DFT results

| compound | space group | system | theory | theoretical smallest direct gap [eV] | energy relative to the unstrained cell [meV/atom] | mean in-plane stress, positive in tension [GPa] |
|---|---|---|---|---|---|---|
| orthorhombic ordered In0.25Ga0.5Al0.25As | #25 | +0.8% biaxial strain parallel to (001) | HSE | 1.220 | 1.053 | 0.861 |